{"compound": "amorphous Al2O3 with 7.2 OH per 100 Å² of surface", "system": "reaction [C4H9O3P]H* + MoF6 → [C4H9O3P]MoF5* + HF at a full inhibitor layer of butylphosphonic acid (bound by BuPO3H2 + OH* → PC4H10O3* + H2O; 5.4 per nm²), 1.11 nm² cell, gas at 10 Pa", "method": "transition-state theory on HSE06-D3(BJ)//r2SCAN+rVV10", "remark": "not checked against measurements; one patch of a glass that a learned potential made; the reference layer relaxed to a lower form; the slab has a lower form; with estimated vibrations", "E_a(from adsorbed state, 400 °C) in the Arrhenius rate law [eV]": 1.72, "log10 k_fwd (k_fwd in s⁻¹, adsorbed reactant) at 400 °C": -1.8, "log10(k_rev/s⁻¹) at 400 °C": 7.6, "log10 of the reaction probability per surface collision at 400 °C": -15.5}
{"compound": "bare molybdenum(110)", "system": "reaction [O]* + MoO2Cl2 → Cl* + [O]MoO2Cl* at a full inhibitor layer of butanoic acid (bound by nPrCOOH → C4H7O* + O* + ½ H2; 3.9 per nm²), 1.54 nm² cell, gas at 10 Pa", "method": "transition-state theory on optB88-vdW//r2SCAN+rVV10", "remark": "not checked against measurements; with estimated vibrations", "E_a(from adsorbed state, 400 °C) in the Arrhenius rate law [eV]": 0.68, "log10 k_fwd (k_fwd in s⁻¹, adsorbed reactant) at 400 °C": 8.1, "log10(k_rev/s⁻¹) at 400 °C": 5.4, "log10 of the forward turnover frequency in s⁻¹ at 400 °C, neglecting the reverse reaction": 1.9}
{"compound": "bare TiN(100)", "system": "reaction Mo(NtBu)2(NMe2)2 → Mo(NtBu)2(NMe2)* + NMe2* (Mo(NtBu)2(NMe2)2 = bis(tert-butylimido)bis(dimethylamido)molybdenum) at a full inhibitor layer of acetylacetone (enol) (bound by Hacac → C5H7O2* + ½ H2; 3.4 per nm²), less one molecule per cell,, 1.78 nm² cell, gas at 10 Pa", "method": "transition-state theory on rev-vdW-DF2//r2SCAN+rVV10", "remark": "not checked against measurements; an unconfirmed saddle; with estimated vibrations", "E_a(from adsorbed state, 250 °C) in the Arrhenius rate law [eV]": 2.43, "log10 k_fwd (k_fwd in s⁻¹, adsorbed reactant) at 250 °C": -14.8, "log10 of the reaction probability per surface collision at 250 °C": -30.2}
{"compound": "bare copper(111)", "system": "reaction RuCp2 → C10H9Ru* + H* (by C-H scission; RuCp2 = bis(cyclopentadienyl)ruthenium) at a full inhibitor layer of 3-hexyne (bound by hexyne → C6H9* + ½ H2; 2.7 per nm²), less one molecule per cell,, 1.48 nm² cell, gas at 10 Pa", "method": "transition-state theory on optB88-vdW//r2SCAN+rVV10", "remark": "not checked against measurements; an unconfirmed saddle; the inhibitors move aside, over an unknown barrier; with estimated vibrations", "E_a(from adsorbed state, 250 °C) in the Arrhenius rate law [eV]": 1.38, "log10 k_fwd (k_fwd in s⁻¹, adsorbed reactant) at 250 °C": -0.6, "log10(k_rev/s⁻¹) at 250 °C": 5.2, "log10 of the reaction probability per surface collision at 250 °C": -8.4}
{"compound": "amorphous Si3N4 with 4.3×10¹⁴ cm⁻² NH2 and 4.3×10¹⁴ cm⁻² NH", "system": "reaction [C2H2N3]* + MoCl5 → Cl* + [C2H2N3]MoCl4 at a full inhibitor layer of 1,2,4-triazole (bound by triazole + NH2* → C2H2N3* + NH3; 3.4 per nm²), 1.16 nm² cell, gas at 10 Pa", "method": "transition-state theory on rev-vdW-DF2//r2SCAN+rVV10", "remark": "not checked against measurements; from a constrained structure, not a true saddle; its edge-sharing tetrahedra may be unusually reactive; one patch of a glass that a learned potential made; the slab has a lower form; with estimated vibrations", "E_a(from adsorbed state, 400 °C) in the Arrhenius rate law [eV]": 2.44, "log10 k_fwd (k_fwd in s⁻¹, adsorbed reactant) at 400 °C": -5.1, "log10(k_rev/s⁻¹) at 400 °C": 1.8, "log10 of the reaction probability per surface collision at 400 °C": -14.1}
{"compound": "amorphous SiO2 with 4.1 OH per 100 Å² of surface", "system": "reaction O-H* + Hf(NEtMe)4 → O-Hf(NEtMe)3* + HNEtMe (Hf(NEtMe)4 = tetrakis(ethylmethylamido)hafnium) at a full inhibitor layer of bis(dimethylamino)dimethylsilane (bound by SiMe2(NMe2)2 + H* → SiC4H12N* + C2H7N; 2.1 per nm²), 1.45 nm² cell, gas at 10 Pa", "method": "transition-state theory on rev-vdW-DF2//r2SCAN+rVV10", "remark": "not checked against measurements; from a constrained structure, not a true saddle; one patch of a glass that a learned potential made; the slab has a lower form; with estimated vibrations", "E_a(from adsorbed state, 250 °C) in the Arrhenius rate law [eV]": 0.95, "log10 k_fwd (k_fwd in s⁻¹, adsorbed reactant) at 250 °C": -0.4, "log10(k_rev/s⁻¹) at 250 °C": 4.1, "log10 of the reaction probability per surface collision at 250 °C": -14.9}
{"compound": "bare cobalt(0001)", "system": "reaction [C4H9S]* + HfCl4 → Cl* + [C4H9S]HfCl3 at a full inhibitor layer of butanethiol (bound by BuSH → C4H9S* + ½ H2; 6.1 per nm²), 1.47 nm² cell, gas at 10 Pa", "method": "transition-state theory on optB88-vdW//r2SCAN+rVV10", "remark": "not checked against measurements; a higher saddle may lie on the way; an inhibitor lifts off the surface, over an unknown barrier; an unconfirmed saddle; with estimated vibrations", "E_a(from adsorbed state, 250 °C) in the Arrhenius rate law [eV]": 1.95, "log10 k_fwd (k_fwd in s⁻¹, adsorbed reactant) at 250 °C": -6.7, "log10(k_rev/s⁻¹) at 250 °C": 1.4, "log10 of the reaction probability per surface collision at 250 °C": -20.4}
{"compound": "bare tungsten(110)", "system": "reaction HfCp2Me2 → Hf(C5H5)2Me* + Me* (HfCp2Me2 = bis(cyclopentadienyl)dimethylhafnium) at a full inhibitor layer of pyridine (bound by pyridine → C5H4N* + ½ H2; 4.7 per nm²), 1.48 nm² cell, gas at 10 Pa", "method": "transition-state theory on r2SCAN+rVV10", "remark": "not checked against measurements; a higher saddle may lie on the way; the reference layer relaxed to a lower form; with estimated vibrations", "E_a(from adsorbed state, 250 °C) in the Arrhenius rate law [eV]": 3.16, "log10 of the forward prefactor in s⁻¹ at 250 °C, with the adsorbed state as the initial state": 10.0, "log10 k_fwd (k_fwd in s⁻¹, adsorbed reactant) at 250 °C": -20.4, "log10(k_rev/s⁻¹) at 250 °C": -7.1, "log10 of the reaction probability per surface collision at 250 °C": -32.7}
{"compound": "bare ruthenium(0001)", "system": "reaction HfI4 → HfI3* + I* at a full inhibitor layer of ethanol (bound by EtOH → C2H5O* + ½ H2; 5.7 per nm²), less one molecule per cell,, 1.57 nm² cell, gas at 10 Pa", "method": "transition-state theory on r2SCAN+rVV10", "remark": "not checked against measurements; from a constrained structure, not a true saddle; the inhibitors move aside, over an unknown barrier; the rate leaves out the wait in a deeper state, so may be far too fast; the top may be a constrained point on the way into the layer; with estimated vibrations", "E_a(from adsorbed state, 250 °C) in the Arrhenius rate law [eV]": 0.01, "log10 of the forward prefactor in s⁻¹ at 250 °C, with the adsorbed state as the initial state": 12.1, "log10 k_fwd (k_fwd in s⁻¹, adsorbed reactant) at 250 °C": 11.9, "log10(k_rev/s⁻¹) at 250 °C": -16.8, "log10 of the reaction probability per surface collision at 250 °C": -2.3}
{"compound": "Si(100)-(2×1), with one Cl on each dimer atom", "system": "reaction Cl* + SiHCl3 → H* + SiCl4, 1.18 nm² cell, gas at 10 Pa", "method": "transition-state theory on HSE06-D3(BJ)//r2SCAN+rVV10", "remark": "r2SCAN+rVV10 missed its lab check on sticking probabilities", "E_a(from adsorbed state, 250 °C) in the Arrhenius rate law [eV]": 1.86, "log10 k_fwd (k_fwd in s⁻¹, adsorbed reactant) at 250 °C": -6.5, "log10(k_rev/s⁻¹) at 250 °C": -6.5, "log10 of the reaction probability per surface collision at 250 °C": -20.3}
{"compound": "amorphous TiO2 with 4.1 OH per nm²", "system": "reaction O-H* + MoO2Cl2 → O-MoO2Cl* + HCl at a full inhibitor layer of acetylacetone (enol) (bound by Hacac + OH* → C5H7O2* + H2O; 2.0 per nm²), less one molecule per cell,, 1.46 nm² cell, gas at 10 Pa", "method": "transition-state theory on HSE06-D3(BJ)//r2SCAN+rVV10", "remark": "not checked against measurements; from a constrained structure, not a true saddle; one patch of a glass that a learned potential made; with estimated vibrations", "E_a(from adsorbed state, 400 °C) in the Arrhenius rate law [eV]": 0.57, "log10 k_fwd (k_fwd in s⁻¹, adsorbed reactant) at 400 °C": 8.2, "log10 of the reaction probability per surface collision at 400 °C": -0.3}
{"compound": "clean Si0.5Ge0.5(100)-p(2×2) with buckled dimers", "system": "reaction SiCl4 → SiCl3* + Cl*, 1.22 nm² cell, gas at 10 Pa", "method": "transition-state theory on r2SCAN+rVV10", "remark": "this method missed its lab check on sticking probabilities; a lower path may exist; one random arrangement of the alloy; the saddle covers only part of the step; with estimated vibrations", "E_a(from adsorbed state, 250 °C) in the Arrhenius rate law [eV]": 0.48, "log10 of the forward prefactor in s⁻¹ at 250 °C, with the adsorbed state as the initial state": 12.7, "log10 k_fwd (k_fwd in s⁻¹, adsorbed reactant) at 250 °C": 8.2, "log10(k_rev/s⁻¹) at 250 °C": -6.1, "log10 of the reaction probability per surface collision at 250 °C": -4.2}